Calculated properties

r²SCAN ΔSCF on r²SCAN+rVV10 geometries predicts that a surface Ga atom (bonded to 3 O, and to N of the adsorbate; 1.3 Å below the adsorbate-free surface's top heavy atom) beside the adsorbed product of the step O-Sn(iPr)(NMe2)2* + H2O → O-Sn(iPr)(NMe2)(OH)* + HNMe2 (earlier: Sn(iPr)(NMe2)3 binds at O-H and loses NMe2 as HNMe2) on amorphous InGaZnO4 with 6.9 OH per nm² (coverage 0.86 per nm²) (remark: its lab check passed, but had no case like this; one small patch, and a learned potential made the glass; the surface is metastable, as it has a lower form; the product may have lower forms) has an E_B(Ga 2p3/2) − E_B(substrate Ga 2p3/2) of 0.43 eV, a Ga 2p3/2 XPS shift due to initial-state effects, measured from the substrate's own peak of 0.25 eV and a Ga 2p3/2 core-level shift from the substrate line (final-state part only) of 0.18 eV.
HSE06 ΔSCF on r²SCAN+rVV10 geometries predicts that a surface Ga atom (bonded to 3 N, and to 2 F of the adsorbate; level with the adsorbate-free surface's top heavy atom) beside intact adsorbed MoF6 on bare GaN(10-10) (coverage 1.01 per nm²) (remark: its lab check passed, but had no case like this) has an E_B(Ga 2p3/2) − E_B(substrate Ga 2p3/2) of 1.41 eV.